A neutral O monovacancy (next to 1 Si and 1 Ti) in orthorhombic O6 Si2 Ti1 in C222 (36-site supercell) was studied in DFT-PBE, where its mean radial displacement of the defect's first coordination shell (positive outward) equals -0.261 Å and its max. displacement of host atoms equals 0.345 Å.
A neutral Cd-on-Zn antisite defect in monoclinic Cd2 Mg1 S4 Zn1 in Pm (32-site supercell) was studied in DFT-r2SCAN, where its mean radial displacement of the defect's first coordination shell (positive outward) equals 0.168 Å and its max. displacement of host atoms equals 0.179 Å.
A neutral Pt vacancy in HfPtSi2 in Pmn21 (32-atom cell) was studied in DFT-PBEsol, where its mean radial displacement of the defect's first coordination shell (positive outward) equals -0.049 Å and its max. displacement of host atoms equals 0.119 Å.
Within DFT-r2SCAN, a neutral Ga vacancy in In3GaSbP3 in R3m (32-atom cell) is found to have a mean radial displacement of the defect's first coordination shell (positive outward) of -0.497 Å and a max. displacement of host atoms of 2.137 Å.
A neutral Mg vacancy in CaMgHf2P4 in P4/mmm (32-atom cell) was studied in DFT-PBE, where its mean radial displacement of the defect's first coordination shell (positive outward) equals -0.036 Å and its max. displacement of host atoms equals 0.108 Å.
A neutral Nb monovacancy (site 1 of 2) in trigonal Nb2 S1 Se7 W2 in P3m1 (48-site supercell) was studied in PBE+D3(BJ), where its mean radial displacement of the defect's first coordination shell (positive outward) equals 0.000 Å and its max. displacement of host atoms equals 0.062 Å.
A neutral Sn-on-Cd antisite defect in monoclinic Cd2 O8 Sn3 in C2/m (26-site supercell) was studied in DFT-PBE, where its mean radial displacement of the defect's first coordination shell (positive outward) equals 0.056 Å and its max. displacement of host atoms equals 0.129 Å.
A neutral C-on-Si antisite defect in 2H-SiC in P6_3mc (biaxially strained by -0.75% in the (0001) plane, cell of 36 atoms) was studied in DFT-PBEsol, where its mean radial displacement of the defect's first coordination shell (positive outward) equals -0.217 Å and its max. displacement of host atoms equals 0.219 Å.
A neutral In-on-Ga antisite defect in trigonal ordered In0.75Ga0.25N in P3m1 (32-site supercell) was studied in DFT-PBEsol, where its mean radial displacement of the defect's first coordination shell (positive outward) equals 0.136 Å and its max. displacement of host atoms equals 0.152 Å.
A neutral P monovacancy (site 3 of 3) in tetragonal Al2 Ga1 In3 P6 in P-4m2 (24-site supercell) was studied in DFT-PBE, where its mean radial displacement of the defect's first coordination shell (positive outward) equals -0.171 Å and its max. displacement of host atoms equals 0.376 Å.
Within DFT-PBE, a neutral Pd monovacancy (6-fold site) in hexagonal La1 Pd5 in P6/mmm (36-site supercell) is found to have a mean radial displacement of the defect's first coordination shell (positive outward) of -0.078 Å and a max. displacement of host atoms of 0.162 Å.
A neutral P-on-N antisite (site 1 of 5) in Al6N5P in P3m1 (36-atom cell) was studied in DFT-PBEsol, where its mean radial displacement of the defect's first coordination shell (positive outward) equals 0.330 Å and its max. displacement of host atoms equals 0.675 Å.
A neutral Hf monovacancy in rhombohedral C1 Hf1 N1 Nb1 in R3m (28-site supercell) was studied in DFT-PBE, where its mean radial displacement of the defect's first coordination shell (positive outward) equals 0.069 Å and its max. displacement of host atoms equals 0.166 Å.
A neutral Ge monovacancy in rutile GeO2 (biaxially strained by -2% in the (001) plane, cell of 24 atoms) was studied in DFT-PBE, where its mean radial displacement of the defect's first coordination shell (positive outward) equals 0.071 Å and its max. displacement of host atoms equals 0.092 Å.
Within DFT-PBE, a neutral S monovacancy (3-fold site) in rhombohedral Mo6 S8 Sn1 in R-3 (30-site supercell) is found to have a mean radial displacement of the defect's first coordination shell (positive outward) of 0.027 Å and a max. displacement of host atoms of 0.102 Å.
A neutral Al monovacancy (site 4 of 4) in monoclinic Al7 Cu1 in C2/m (24-site supercell) was studied in DFT-r2SCAN, where its mean radial displacement of the defect's first coordination shell (positive outward) equals -0.033 Å and its max. displacement of host atoms equals 0.240 Å.
Within DFT-PBEsol, a neutral Zn monovacancy in trigonal ordered Mg0.5Zn0.5Se in P3m1 (biaxially strained by -0.8% in the (0001) plane, cell of 36 atoms) is found to have a mean radial displacement of the defect's first coordination shell (positive outward) of -0.064 Å and a max. displacement of host atoms of 0.306 Å.
Within DFT-PBE, a neutral In vacancy (site 2 of 2) in YScInN3 in Pmmm (24-atom cell) is found to have a mean radial displacement of the defect's first coordination shell (positive outward) of 0.093 Å and a max. displacement of host atoms of 0.116 Å.
Within DFT-r2SCAN, a neutral Ti monovacancy in half-Heusler TiCoSb (24-site supercell) is found to have a mean radial displacement of the defect's first coordination shell (positive outward) of 0.005 Å and a max. displacement of host atoms of 0.024 Å.
A neutral Nb monovacancy (site 1 of 2) in monoclinic La1 Nb2 O8 Y1 in C2 (24-site supercell) was studied in DFT-PBE, where its mean radial displacement of the defect's first coordination shell (positive outward) equals 0.382 Å and its max. displacement of host atoms equals 0.596 Å.
A neutral Y monovacancy in B2 YRh in Pm-3m (32-site supercell) was studied in DFT-r2SCAN, where its mean radial displacement of the defect's first coordination shell (positive outward) equals 0.090 Å and its max. displacement of host atoms equals 0.191 Å.
A neutral Al monovacancy in tetragonal Al1 In1 Se4 Zn1 in I-4 (35-site supercell) was studied in DFT-r2SCAN, where its mean radial displacement of the defect's first coordination shell (positive outward) equals -0.089 Å and its max. displacement of host atoms equals 0.098 Å.
A neutral Sb-on-Ga antisite defect in zinc-blende GaSb (32-site supercell) was studied in DFT-PBE, where its mean radial displacement of the defect's first coordination shell (positive outward) equals 0.259 Å and its max. displacement of host atoms equals 0.259 Å.
Within DFT-PBE, a neutral Sn-on-Sc antisite in ScLiSn in F-43m (24-atom cell) is found to have a mean radial displacement of the defect's first coordination shell (positive outward) of -0.108 Å and a max. displacement of host atoms of 0.108 Å.